Simulation summary

[DD-PBE0 on HSE06 geometries] c-Si, substitutional Bi atom adjacent to a substitutional Pt atom (Bi(Si)–Pt(Si)), q = 0, S = 1/2, approximate Cs symmetry (remark: the ground state is unsure): spin population summed over all Bi atoms = 0.13 electrons, spin population summed over all Pt atoms = 0.23 electrons, spin population summed over all Si atoms = 0.65 electrons